Computed values

* gaseous PMe(OtBu), name: (tert-butoxo)(methyl)phosphorus: ωB97M-V//ωB97X-D3(BJ) (remark: not checked against measurements) electron affinity E(optimized neutral) − E(optimized anion) 0.52 eV
* gaseous ZnEt(NHtBu), name: (tert-butylamido)(ethyl)zinc: r2SCAN-D4//ωB97X-D3(BJ) (remark: not checked against measurements; the ion is at best metastable) electron affinity E(optimized neutral) − E(optimized anion) -0.20 eV, anion vertical electron detachment energy (VEDE) 0.53 eV
* gaseous NO, name: nitric oxide: r2SCAN-D4//ωB97X-D3(BJ) (remark: this method's mean absolute error is over its lab check's limit) electron affinity E(optimized neutral) − E(optimized anion) 0.30 eV
* gaseous InCl(Me-amd), name: chloro(N,N'-dimethylacetamidinato)indium: ωB97M-V//ωB97X-D3(BJ) (remark: not checked against measurements) electron affinity E(optimized neutral) − E(optimized anion) 2.24 eV
* gaseous Fe(C6H6), name: (benzene)iron: ωB97M-V//ωB97X-D3(BJ) (remark: not checked against measurements; spin-contaminated; a ground state's spin is unsure) electron affinity E(optimized neutral) − E(optimized anion) 0.24 eV
* gaseous WSCl, name: chlorosulfidotungsten: B2GP-PLYP-D3(BJ)//ωB97X-D3(BJ) (remark: not checked against measurements; a ground state's spin is unsure) electron affinity E(optimized neutral) − E(optimized anion) 2.10 eV, anion vertical electron detachment energy (VEDE) 2.21 eV
* gaseous CrO2I, name: iododioxochromium: ωB97M-V//ωB97X-D3(BJ) (remark: not checked against measurements) electron affinity E(optimized neutral) − E(optimized anion) 3.81 eV
* gaseous Ir(O2CH)2, name: bis(formato)iridium: r2SCAN-D4//ωB97X-D3(BJ) (remark: not checked against measurements; a ground state's spin is unsure) electron affinity E(optimized neutral) − E(optimized anion) 1.42 eV, anion vertical electron detachment energy (VEDE) 1.57 eV
* gaseous ZrCl2(SMe), name: dichloro(methanethiolato)zirconium: ωB97M-V//ωB97X-D3(BJ) (remark: not checked against measurements; a ground state's spin is unsure) AEA (anion rearranges) 1.31 eV
* gaseous C7H8N (SMILES C[N]c1ccccc1): ωB97M-V//ωB97X-D3(BJ) (remark: not checked against measurements) electron affinity E(optimized neutral) − E(optimized anion) 1.52 eV
* gaseous AlH2Et, name: ethyldihydridoaluminium: B2GP-PLYP-D3(BJ)//ωB97X-D3(BJ) (remark: not checked against measurements) electron affinity E(optimized neutral) − E(optimized anion) 0.15 eV, anion vertical electron detachment energy (VEDE) 0.82 eV
* gaseous SeF, name: selenium monofluoride: PBE0-D3(BJ)//ωB97X-D3(BJ) (remark: this method's mean absolute error is over its lab check's limit) electron affinity E(optimized neutral) − E(optimized anion) 2.17 eV
* gaseous Rh(PMe3), name: (trimethylphosphine)rhodium: B2GP-PLYP-D3(BJ)//ωB97X-D3(BJ) (remark: not checked against measurements; more diffuse functions might bind the anion more; the ion is at best metastable) electron affinity E(optimized neutral) − E(optimized anion) 0.62 eV, anion vertical electron detachment energy (VEDE) 0.71 eV
* gaseous Sb, name: antimony atom: ωB97M-V//ωB97X-D3(BJ) (remark: not checked against measurements) electron affinity E(optimized neutral) − E(optimized anion) 1.07 eV
* gaseous NbO(NH2), name: amidooxoniobium: CCSD(T)//ωB97X-D3(BJ) (remark: not checked against measurements; a ground state's spin is unsure) electron affinity E(optimized neutral) − E(optimized anion) 1.04 eV, anion vertical electron detachment energy (VEDE) 1.20 eV
* gaseous SiFClBrI, name: bromochlorofluoroiodosilane: CCSD(T)//ωB97X-D3(BJ) (remark: not checked against measurements) electron affinity E(optimized neutral) − E(optimized anion) 1.17 eV, anion vertical electron detachment energy (VEDE) 2.66 eV
* gaseous Rh(EtCp)(cod), name: (1,5-cyclooctadiene)(ethylcyclopentadienyl)rhodium: ωB97M-V//ωB97X-D3(BJ) (remark: not checked against measurements; the ion is at best metastable) electron affinity E(optimized neutral) − E(optimized anion) -0.29 eV, anion vertical electron detachment energy (VEDE) 0.27 eV
* gaseous ZnS, name: zinc monosulfide: B2GP-PLYP-D3(BJ)//ωB97X-D3(BJ) electron affinity E(optimized neutral) − E(optimized anion) 2.28 eV
* gaseous CH3CH2CH2CH2PO2OH: ωB97M-V//ωB97X-D3(BJ) (remark: not checked against measurements) electron affinity E(optimized neutral) − E(optimized anion) 4.01 eV
* gaseous (CH3)2SiHOSi(CH3)2: ωB97M-V//ωB97X-D3(BJ) (remark: not checked against measurements) electron affinity E(optimized neutral) − E(optimized anion) 1.17 eV
* gaseous YF, name: yttrium monofluoride: ωB97M-V//ωB97X-D3(BJ) (remark: not checked against measurements; more diffuse functions might bind the anion more) electron affinity E(optimized neutral) − E(optimized anion) 0.13 eV, anion vertical electron detachment energy (VEDE) 0.16 eV
* gaseous BHCl2, name: dichloroborane: ωB97M-V//ωB97X-D3(BJ) (remark: not checked against measurements) electron affinity E(optimized neutral) − E(optimized anion) 0.15 eV, anion vertical electron detachment energy (VEDE) 1.13 eV
* gaseous GaMe3(PH3), name: trimethyl(phosphine)gallium: r2SCAN-D4//ωB97X-D3(BJ) (remark: not checked against measurements; the ion is at best metastable; a dipole-bound anion wouldn't show in this basis) electron affinity E(optimized neutral) − E(optimized anion) 0.00 eV
* gaseous SiMe3Br, name: bromotrimethylsilane: B2GP-PLYP-D3(BJ)//ωB97X-D3(BJ) (remark: not checked against measurements; the ion is at best metastable) adiabatic EA (anion relaxes to weakly associated fragments) -0.63 eV, anion VDE (anion is a weakly bound complex of fragments) 3.41 eV